Relaxed structures from a DFT study of the aqueous equilibrium [Ge(OH)5]⁻ + C6H6O ⇌ [Ge(C6H5O)(OH)4]⁻ + H2O; ligand, in any protonation state: phenolate

They can include metastable forms and fragments. Learned potentials proposed many of the starting structures.

A dissolved species (6 C, 1 Ge, 9 H and 5 O atoms, charge -1, singlet), relaxed in B3LYP-D4 in a continuum of water:
21
pbc="F F F"
Ge 0.897 0.86 1.96
O 0.648 -0.603 0.703
C -0.063 -0.669 -0.434
C 0.064 -1.831 -1.227
C -0.654 -1.97 -2.415
C -1.52 -0.957 -2.849
C -1.652 0.196 -2.069
C -0.937 0.346 -0.877
H 0.739 -2.622 -0.889
H -0.536 -2.881 -3.009
H -2.082 -1.067 -3.78
H -2.323 0.998 -2.39
H -1.058 1.256 -0.287
O -0.854 0.817 2.444
O 2.099 -0.223 2.788
O 1.129 2.205 3.242
O 1.49 1.887 0.577
H -1.322 0.115 1.968
H 2.185 -1.043 2.279
H 2.068 2.407 3.356
H 1.681 2.779 0.907

A dissolved species (6 C, 1 Ge, 9 H and 5 O atoms, charge -1, singlet), relaxed in B3LYP-D4 in a continuum of water:
21
pbc="F F F"
Ge 0.544 -1.102 -1.864
O -0.721 -0.726 -0.462
C -0.624 0.084 0.604
C -1.742 0.179 1.463
C -1.712 1.001 2.59
C -0.57 1.751 2.897
C 0.541 1.663 2.052
C 0.523 0.843 0.919
H -2.634 -0.406 1.223
H -2.593 1.054 3.237
H -0.548 2.394 3.78
H 1.443 2.241 2.273
H 1.402 0.79 0.277
O 0.517 0.661 -2.323
O 1.697 -1.754 -0.618
O 1.767 -1.569 -3.218
O -0.735 -2.177 -2.58
H 1.142 0.803 -3.051
H 2.481 -2.103 -1.069
H 1.357 -1.506 -4.093
H -1.535 -2.12 -2.035

A dissolved species (6 C, 1 Ge, 9 H and 5 O atoms, charge -1, singlet), relaxed in B3LYP-D4 in a continuum of water:
21
pbc="F F F"
Ge -1.756 -0.164 -1.545
O -0.947 0.707 -0.006
C 0.199 0.454 0.645
C 1.094 -0.579 0.291
C 2.275 -0.773 1.015
C 2.597 0.045 2.103
C 1.712 1.071 2.46
C 0.532 1.275 1.745
H 0.864 -1.234 -0.551
H 2.951 -1.58 0.72
H 3.521 -0.113 2.664
H 1.943 1.723 3.307
H -0.157 2.077 2.023
O -0.327 0.244 -2.601
O -3.118 1.016 -1.341
O -1.791 -1.721 -0.599
O -2.672 -0.879 -3.013
H 0.364 0.7 -2.097
H -2.931 1.573 -0.57
H -2.264 -2.388 -1.121
H -2.089 -1.456 -3.528

A dissolved species (6 C, 1 Ge, 9 H and 5 O atoms, charge -1, singlet), relaxed in B3LYP-D4 in a continuum of water:
21
pbc="F F F"
Ge -1.957 -1.062 -0.04
O -0.97 0.588 -0.143
C 0.35 0.808 -0.026
C 1.318 -0.217 0.043
C 2.676 0.098 0.152
C 3.108 1.428 0.196
C 2.152 2.45 0.126
C 0.794 2.148 0.018
H 1.008 -1.263 0.01
H 3.406 -0.715 0.204
H 4.171 1.665 0.282
H 2.466 3.497 0.158
H 0.048 2.945 -0.036
O -1.217 -1.675 -1.59
O -3.428 -0.005 -0.195
O -2.939 -2.66 0.134
O -1.264 -1.327 1.621
H -0.678 -0.985 -2.005
H -4.215 -0.569 -0.141
H -3.24 -2.971 -0.732
H -1.588 -2.175 1.963

A dissolved species with 12 outer waters (6 C, 1 Ge, 33 H and 17 O atoms, charge -1, singlet), relaxed in B3LYP-D4 in a continuum of water:
57
pbc="F F F"
Ge 0.072 0.644 -0.395
O -0.48 -1.135 -1.044
C -1.171 -1.45 -2.163
C -1.204 -2.802 -2.56
C -1.91 -3.191 -3.7
C -2.598 -2.246 -4.47
C -2.57 -0.904 -4.077
C -1.867 -0.502 -2.938
H -0.671 -3.541 -1.958
H -1.921 -4.246 -3.988
H -3.148 -2.552 -5.363
H -3.103 -0.151 -4.665
H -1.863 0.549 -2.648
O -1.64 1.074 0.002
O 1.049 -0.222 0.872
O 0.559 2.337 0.195
O 0.85 0.87 -2.026
H -2.293 0.352 -0.144
H 1.283 -1.143 0.609
H 1.51 2.446 0.402
H 1.259 1.748 -2.073
O -0.65 -0.78 3.032
H -1.235 0.011 3.04
H 0.03 -0.553 2.359
O 1.769 4.581 3.074
H 0.847 4.322 2.809
H 1.885 4.227 3.969
O -3.702 -0.832 -0.06
H -3.784 -1.143 -0.974
H -3.138 -1.509 0.38
O 3.144 3.029 1.224
H 2.708 3.609 1.895
H 3.249 2.16 1.683
O 3.178 0.533 2.364
H 2.375 0.261 1.851
H 2.892 0.555 3.289
O -2.156 1.549 2.633
H -3.116 1.531 2.763
H -2.02 1.409 1.659
O 0.055 -4.54 1.303
H 0.308 -4.629 2.234
H -0.655 -3.851 1.296
O -1.704 -2.432 1.066
H -1.199 -2.03 0.318
H -1.428 -1.886 1.842
O 1.622 -2.748 -0.182
H 0.891 -2.372 -0.715
H 1.181 -3.436 0.366
O -0.635 3.873 2.027
H -0.229 3.313 1.308
H -1.233 3.242 2.475
O 1.804 -1.155 -3.636
H 1.09 -1.811 -3.634
H 1.465 -0.431 -3.058
O 5.524 4.049 0.329
H 4.677 3.683 0.688
H 6.051 4.261 1.113
